{"formula": "amorphous In-Ga-Zn oxide (In:Ga:Zn = 10:1:1)", "case": "In atom (bonded to 5 O; 2.81 Å from the defect) at interstitial H (charge -1; as a hydroxyl; nearest metals In at 2.5 Å, In at 2.6 Å, In at 2.8 Å, In at 2.8 Å and Zn at 3.4 Å)", "xc": "r2SCAN", "remark": "not checked against measurements; a learned potential made the glass; it may ionize in a larger cell; metals trap two of the electrons, and in HSE06 such forms are almost never as stable as charge +1; without the cell's charged background, about 0.2 eV higher per unit of positive charge; with the core hole its sign may differ", "initial-state In 1s binding-energy shift (relative to its element's mean in the defect-free film) [eV]": 0.44, "initial-state In 1s binding-energy shift (relative to the same atom without the defect) [eV]": 0.09}
{"formula": "a-InGaZnO (In:Ga:Zn = 1:1:2)", "case": "In atom (bonded to 6 O; 3.74 Å from the defect) at an O vacancy holding one H (charge +1; as H on metal; the missing O was bonded to 1 In, 1 Ga and 2 Zn; nearest metals Zn at 2.0 Å, Zn at 2.0 Å, In at 2.2 Å, Ga at 2.5 Å and Zn at 3.4 Å)", "xc": "r2SCAN", "remark": "not checked against measurements; a learned potential made the glass; without the cell's charged background, about 0.2 eV higher per unit of positive charge; with the core hole its sign may differ", "initial-state In 1s binding-energy shift (relative to its element's mean in the defect-free film) [eV]": 0.08, "initial-state In 1s binding-energy shift (relative to the same atom without the defect) [eV]": 0.24}
{"formula": "amorphous InGaZnO4 with a low mass density of 5.24 g cm⁻³", "case": "In atom (bonded to 6 O; 3.83 Å from the defect) at interstitial H (charge +1; as a hydroxyl; nearest metals Ga at 2.5 Å, Ga at 2.6 Å, Zn at 2.6 Å, In at 2.7 Å and Ga at 2.9 Å)", "xc": "r2SCAN", "remark": "not checked against measurements; a learned potential made the glass; without the cell's charged background, about 0.2 eV higher per unit of positive charge; with the core hole its sign may differ", "initial-state In 1s binding-energy shift (relative to its element's mean in the defect-free film) [eV]": 0.04, "initial-state In 1s binding-energy shift (relative to the same atom without the defect) [eV]": 0.00}
{"formula": "a-InGaZnO (In:Ga:Zn = 3:1:1)", "case": "In atom (bonded to 6 O; 3.46 Å from the defect) at an O vacancy holding one H (charge -1; as H on metal; the missing O was bonded to 2 In and 2 Zn; nearest metals Ga at 1.6 Å, In at 1.6 Å, Zn at 2.1 Å, Ga at 3.2 Å and Zn at 3.4 Å)", "xc": "r2SCAN", "remark": "not checked against measurements; a learned potential made the glass; it may ionize in a larger cell; metals trap two of the electrons, and in HSE06 such forms are almost never as stable as charge +1; without the cell's charged background, about 0.2 eV higher per unit of positive charge; with the core hole its sign may differ", "initial-state In 1s binding-energy shift (relative to its element's mean in the defect-free film) [eV]": 0.12, "initial-state In 1s binding-energy shift (relative to the same atom without the defect) [eV]": -0.09}
{"formula": "amorphous In2O3 (a-In2O3)", "case": "In atom (with a share of the trapped electrons; neighbours O at 2.07, 2.08 and 2.16 Å; nearest metal In at 3.05 Å; 1.76 Å from the defect) at an O vacancy (charge 0; the missing O was bonded to 4 In; nearest metals In at 1.8 Å, In at 2.2 Å, In at 2.9 Å, In at 3.0 Å and In at 3.1 Å)", "xc": "r2SCAN", "remark": "not checked against measurements; a learned potential made the glass; it may ionize in a larger cell; includes a lasting rearrangement of the glass; with the core hole its sign may differ", "initial-state In 1s binding-energy shift (relative to its element's mean in the defect-free film) [eV]": 0.18, "initial-state In 1s binding-energy shift (relative to the same atom without the defect) [eV]": 0.05}
{"formula": "a-InGaZnO (In:Ga:Zn = 5:1:6)", "case": "In atom (bonded to 6 O; 3.95 Å from the defect) at interstitial H (charge -1; as H on metal; nearest metals Zn at 1.7 Å, Zn at 1.8 Å, Zn at 2.7 Å, Zn at 3.1 Å and Zn at 3.2 Å)", "xc": "r2SCAN", "remark": "not checked against measurements; a learned potential made the glass; usually not the lowest form at this charge; without the cell's charged background, about 0.2 eV higher per unit of positive charge; with the core hole its sign may differ", "initial-state In 1s binding-energy shift (relative to its element's mean in the defect-free film) [eV]": 0.06, "initial-state In 1s binding-energy shift (relative to the same atom without the defect) [eV]": -0.08}
{"formula": "amorphous In-Ga-Zn oxide (In:Ga:Zn = 2:1:2)", "case": "In atom (bonded to 6 O; 3.55 Å from the defect) at an O vacancy (charge 0; the missing O was bonded to 2 In and 2 Zn; nearest metals Zn at 1.8 Å, In at 1.9 Å, Zn at 2.2 Å, In at 2.5 Å and In at 2.9 Å)", "xc": "r2SCAN", "remark": "not checked against measurements; a learned potential made the glass; it may ionize in a larger cell; with the core hole its sign may differ", "initial-state In 1s binding-energy shift (relative to its element's mean in the defect-free film) [eV]": 0.18, "initial-state In 1s binding-energy shift (relative to the same atom without the defect) [eV]": 0.11}
{"formula": "a-InGaZnO (In:Ga:Zn = 2:1:1)", "case": "In atom (bonded to 6 O; 3.75 Å from the defect) at an O vacancy (charge 0; the missing O was bonded to 3 In; nearest metals In at 1.7 Å, In at 1.9 Å, In at 2.3 Å, In at 3.1 Å and Ga at 3.3 Å)", "xc": "r2SCAN", "remark": "not checked against measurements; a learned potential made the glass; with the core hole its sign may differ", "initial-state In 1s binding-energy shift (relative to its element's mean in the defect-free film) [eV]": 0.33, "initial-state In 1s binding-energy shift (relative to the same atom without the defect) [eV]": -0.05}
{"formula": "a-InGaZnO (In:Ga:Zn = 4:1:1)", "case": "In atom (bonded to 5 O; 3.32 Å from the defect) at interstitial H (charge -1; as a hydroxyl; nearest metals In at 2.4 Å, Zn at 2.5 Å, In at 2.5 Å, In at 2.8 Å and In at 2.9 Å)", "xc": "r2SCAN", "remark": "not checked against measurements; a learned potential made the glass; metals trap two of the electrons, and in HSE06 such forms are almost never as stable as charge +1; includes a lasting rearrangement of the glass; without the cell's charged background, about 0.2 eV higher per unit of positive charge; with the core hole its sign may differ", "initial-state In 1s binding-energy shift (relative to its element's mean in the defect-free film) [eV]": -0.25, "initial-state In 1s binding-energy shift (relative to the same atom without the defect) [eV]": -0.11}
{"formula": "a-InGaZnO (In:Ga:Zn = 3:1:2)", "case": "In atom (neighbours O at 2.09, 2.13, 2.30 and 2.34 Å; H at 1.74 Å; nearest metal Ga at 3.07 Å; 1.74 Å from the defect) at interstitial H (charge -1; as H on metal; nearest metals In at 1.7 Å, Ga at 2.9 Å, In at 3.0 Å, In at 3.4 Å and In at 3.4 Å)", "xc": "r2SCAN", "remark": "not checked against measurements; a learned potential made the glass; usually not the lowest form at this charge; without the cell's charged background, about 0.2 eV higher per unit of positive charge; with the core hole its sign may differ", "initial-state In 1s binding-energy shift (relative to its element's mean in the defect-free film) [eV]": 0.12, "initial-state In 1s binding-energy shift (relative to the same atom without the defect) [eV]": -0.19}
{"formula": "amorphous In-Ga-O with In:Ga = 3:1", "case": "In atom (bonded to 6 O; 2.46 Å from the defect) at interstitial H (charge -1; as H on metal; nearest metals In at 1.8 Å, In at 2.2 Å, In at 2.5 Å, In at 3.0 Å and In at 3.1 Å)", "xc": "r2SCAN", "remark": "not checked against measurements; a learned potential made the glass; usually not the lowest form at this charge; without the cell's charged background, about 0.2 eV higher per unit of positive charge; with the core hole its sign may differ", "initial-state In 1s binding-energy shift (relative to its element's mean in the defect-free film) [eV]": 0.03, "initial-state In 1s binding-energy shift (relative to the same atom without the defect) [eV]": 0.05}